V2SnSrO8 in C2/c, monoclinic
functional: DFT (r2SCAN)
strongest IR peak position: 732 cm-1
intensity of the strongest IR band: 3107 km/mol
infrared intensity sum: 9807 km/mol
maximum polar-mode LO frequency ωLO: 1000 cm-1

ScNiF6 in R-3, rhombohedral, temp. 600 K
functional: r²SCAN+U
phonon frequency below which 50% of the heat is carried: 77 cm-1
phonon frequency below which 90% of the heat is carried: 344 cm-1

ordered CdTe0.8S0.2 in R3m, rhombohedral, conduction electrons
functional: HSE06 + spin-orbit coupling
Seebeck coefficient (1e+18 cm⁻³ doping, 300 K): -233 μV/K
Seebeck coefficient (1e+19 cm⁻³ doping, 300 K): -84 μV/K
Seebeck coefficient (1e+20 cm⁻³ doping, 300 K): -22 μV/K

YB2C2 in P4/mbm, tetragonal
functional: r²SCAN + spin-orbit coupling
remark: The undoped crystal's own electrons and holes change the coefficient by 10 μV/K or more up to 10²¹ per cm³ at 300 K, up to 10²¹ at 600 K and up to 10²¹ at 900 K, and the second set's often at heavier doping and lower temperature too. Those values, of which some even have their sign reversed, hang on the overlap, and on giving electrons and holes the same relaxation time. r2SCAN can close a real gap. HSE06 gives these bands no gap
undoped thermopower at 300 K with ∇T along a: -2 μV/K
undoped thermopower at 600 K with ∇T along a: -4 μV/K
undoped thermopower at 900 K with ∇T along a: -6 μV/K
intrinsic Scc(300 K): -10 μV/K
intrinsic Scc(600 K): -21 μV/K
intrinsic Scc(900 K): -28 μV/K

Sc4Au3LaO12 in Im-3, cubic, mobile holes (h⁺)
functional: r²SCAN + spin-orbit coupling
(S²σ/τ)_max at T = 300 K: 27 ×10¹⁰ W/(m K² s)
(S²σ/τ)_max at T = 600 K: 28 ×10¹⁰ W/(m K² s)
(S²σ/τ)_max at T = 900 K: 26 ×10¹⁰ W/(m K² s)

aluminum antimonide in P42/mnm, tetragonal, conduction electrons
functional: r²SCAN + spin-orbit coupling
remark: The undoped crystal's own electrons and holes change the coefficient by 10 μV/K or more up to 10¹⁸ per cm³ at 900 K, and the second set's often at heavier doping and lower temperature too. Those values hang on the gap, and on giving electrons and holes the same relaxation time. r2SCAN usually makes a gap too narrow. HSE06 gives these bands a gap of 1.12 eV
Seebeck coefficient (1e+18 cm⁻³ doping, 900 K): -555 μV/K
Seebeck coefficient (1e+19 cm⁻³ doping, 900 K): -378 μV/K
Seebeck coefficient (1e+20 cm⁻³ doping, 900 K): -210 μV/K
Seebeck coefficient (1e+21 cm⁻³ doping, 900 K): -115 μV/K

tetragonal ruthenium sesquisilicide, mobile holes (h⁺)
functional: r²SCAN + spin-orbit coupling
remark: The undoped crystal's own electrons and holes change the coefficient by 10 μV/K or more up to 10¹⁸ per cm³ at 600 K and up to 10¹⁹ at 900 K, and the second set's often at heavier doping and lower temperature too. Those values hang on the gap, and on giving electrons and holes the same relaxation time. HSE06 gives these bands a gap of 0.87 eV
Seebeck coefficient (1e+18 cm⁻³ doping, 300 K): 398 μV/K
Seebeck coefficient (1e+19 cm⁻³ doping, 300 K): 208 μV/K
Seebeck coefficient (1e+20 cm⁻³ doping, 300 K): 70 μV/K
Seebeck coefficient (1e+21 cm⁻³ doping, 300 K): 44 μV/K

Bi2Sr2O2S3 in C2/m, monoclinic, mobile holes (h⁺)
functional: r²SCAN + spin-orbit coupling
Seebeck coefficient (1e+18 cm⁻³ doping, 600 K): 568 μV/K
Seebeck coefficient (1e+19 cm⁻³ doping, 600 K): 373 μV/K
Seebeck coefficient (1e+20 cm⁻³ doping, 600 K): 199 μV/K
Seebeck coefficient (1e+21 cm⁻³ doping, 600 K): 76 μV/K

Gd3RbF10 in P63mc, hexagonal
functional: DFT (r2SCAN)
u_rms,∥c(Rb, 298 K): 0.158 Å
rms thermal displacement of Rb atoms normal to the c axis at 298 K: 0.131 Å
u_rms,∥c(Gd, 298 K): 0.072 Å
rms thermal displacement of Gd atoms normal to the c axis at 298 K: 0.073 Å
u_rms,∥c(F, 298 K): 0.112 Å
rms thermal displacement of F atoms normal to the c axis at 298 K: 0.114 Å

Zr3GeO8 in I-42m, tetragonal
functional: DFT (r2SCAN)
static dielectric constant ε0: 23.1

FeBiSe in Pbca, orthorhombic
functional: DFT (r2SCAN)
Se rms displacement from equilibrium along a, ⟨u_a²⟩^(1/2), at 298 K: 0.090 Å
root-mean-square displacement of selenium atoms along b at 298 K: 0.093 Å
u_rms,∥c(Se, 298 K): 0.108 Å

Fe4YGe2 in P42/mnm, tetragonal
functional: DFT (r2SCAN)
u_rms,∥c(Y, 298 K): 0.079 Å
rms thermal displacement of Y atoms normal to the c axis at 298 K: 0.081 Å
u_rms,∥c(Fe, 298 K): 0.103 Å
rms thermal displacement of Fe atoms normal to the c axis at 298 K: 0.082 Å
u_rms,∥c(Ge, 298 K): 0.084 Å
rms thermal displacement of Ge atoms normal to the c axis at 298 K: 0.085 Å

beta-cadmium indium selenide in I-4, tetragonal
functional: r²SCAN and r²SCAN+rVV10
high-frequency dielectric constant: 6.71
ionic permittivity: 3.36
real part of the refractive index: 2.59
birefringence Δn: 0.011
reflectance in the transparent region below the gap: 0.196
clamped-ion polarisability: 31.3 Å³ per formula unit

gadolinium fluorosulfide in P4/nmm, tetragonal, temp. 300 K
functional: DFT (r2SCAN)
cubic anharmonic force as a percentage of the harmonic force at classical thermal displacements: 14
percent 4-phonon contribution to τ⁻¹ of heat-carrying phonons: 5
percentage of lattice thermal conductivity from wave-like tunnelling: 4

niobium dioxide in P-1, triclinic, temp. 300 K
functional: DFT (r2SCAN)
phonon frequency below which 50% of the heat is carried: 76 cm-1
phonon frequency below which 90% of the heat is carried: 194 cm-1

zinc-blende boron phosphide
functional: r²SCAN + spin-orbit coupling
undoped electrical conductivity over relaxation time at 900 K: 0.0033 ×10¹⁸ per Ω m s